methylated a-SiO2 (SiOCH model) with 2.8 Si-CH3 and 1.4 OH per nm², reaction O-H* + RuO4 → O-RuO3(OH)*, 1.45 nm² cell by ωB97M-V//r2SCAN+rVV10 (remark: r2SCAN+rVV10 missed its lab check on barriers; one patch of a glass that a learned potential made; the slab may have a lower form) -> TS energy relative to separated reactants 0.99 eV
bare W(110) surface, reaction MoF6 → MoF5* + F* at a full inhibitor layer of pyridine (bound by pyridine → C5H4N* + ½ H2; 4.7 per nm²), less one molecule per cell,, 1.48 nm² cell by rev-vdW-DF2//r2SCAN+rVV10 (remark: not checked against measurements; from a constrained structure, not a true saddle; the inhibitors move aside, over an unknown barrier; the top may be a constrained point on the way into the layer) -> TS energy relative to separated reactants -1.74 eV, change in transition-state energy due to the inhibitor (inhibited − uninhibited, most favorable site on each) 0.87 eV
bare Ru(0001) surface, reaction HfCl4 → HfCl3* + Cl* at a full inhibitor layer of pyridine (bound by pyridine → pyridine*; 2.5 per nm²), less one molecule per cell,, 1.57 nm² cell by rev-vdW-DF2//r2SCAN+rVV10 (remark: not checked against measurements; an unconfirmed saddle; the inhibitors move aside, over an unknown barrier) -> TS energy relative to separated reactants -1.87 eV, activation energy from the adsorbed state 0.80 eV, change in transition-state energy due to the inhibitor (inhibited − uninhibited, most favorable site on each) 0.45 eV
a-Si3N4 with an areal density of 4.3 per nm² for NH2 and 4.3 per nm² for NH, reaction [C2H2N3]* + HfCl4 → Cl* + [C2H2N3]HfCl3 at a full inhibitor layer of 1,2,4-triazole (bound by triazole + NH2* → C2H2N3* + NH3; 3.4 per nm²), 1.16 nm² cell by rev-vdW-DF2//r2SCAN+rVV10 (remark: not checked against measurements; its edge-sharing tetrahedra may be unusually reactive; one patch of a glass that a learned potential made; the slab has a lower form) -> TS energy relative to separated reactants 0.75 eV, activation energy from the adsorbed state 2.11 eV, final-state energy with products adsorbed, relative to reactants at infinite separation -0.54 eV, ΔE_rxn (separated reactants → separated products) 0.18 eV
amorphous Al2O3 with 7.2 OH per nm², reaction O-[C3H9Si]* + Ru(EtCp)2 → O-Ru(EtCp)* + [C3H9Si]EtCp (Ru(EtCp)2 = bis(ethylcyclopentadienyl)ruthenium) at a full inhibitor layer of (dimethylamino)trimethylsilane (bound by SiMe3(NMe2) + H* → SiC3H9* + C2H7N; 2.7 per nm²), 1.11 nm² cell by HSE06-D3(BJ)//r2SCAN+rVV10 (remark: not checked against measurements; a higher saddle may lie on the way; from a constrained structure, not a true saddle; one patch of a glass that a learned potential made; the slab has a lower form) -> TS energy relative to separated reactants 3.69 eV, activation energy from the adsorbed state 4.54 eV
amorphous Si36N22C28H54 (SiCN:H, [H] = 39 at.%), reaction Si-CH3 + HBr → Si-Br + CH4 of one molecule with one Si-CH3 bond, mean over 3 typical bonds by rev-vdW-DF2 on r2SCAN+rVV10 geometries (remark: barely checked against measurements; the glass is a bond-switching model; probably about 0.2 eV too low, to judge by coupled cluster on molecules; at some sites a higher saddle may lie on the way) -> energy of the activated complex relative to the free gas and the bare glass 0.95 eV, activation barrier ΔE‡ referenced to the molecule's most stable precursor state at the bond 1.11 eV
a-HfO2 with a surface OH coverage of 6.7 per nm², reaction HfCl4 → HfCl3* + Cl* at a full inhibitor layer of butylphosphonic acid (bound by BuPO3H2 + OH* → PC4H10O3* + H2O; 3.3 per nm²), 1.19 nm² cell by HSE06-D3(BJ)//r2SCAN+rVV10 (remark: not checked against measurements; a lower path may exist; one patch of a glass that a learned potential made; the top may be a constrained point on the way into the layer) -> TS energy relative to separated reactants -0.43 eV, change in transition-state energy due to the inhibitor (inhibited − uninhibited, most favorable site on each) 1.94 eV